DFT results

| crystal | symmetry | experiment | method | result |
|---|---|---|---|---|
| Si2C3 | C2/m, No. 12 | - | LDA | electron band mass 0.57 mₑ |
| B8 BaO | - | BaO (phase not stated): electron mass 0.86 m_e (500 to 700 K, polaron, Hall mobility) | PBEsol | electron band mass 0.52 mₑ |
| marcasite-type NiSe2 | - | - | WC | mean density of states in a window of roughly ±0.2 eV centred on E_F 0.599 states/eV per atom |
| Hf-Cu-Ga compound Hf6CuGa2 | P-62m, No. 189 | - | mBEEF | mean density of states in a window of roughly ±0.2 eV centred on E_F 0.928 states/eV per atom |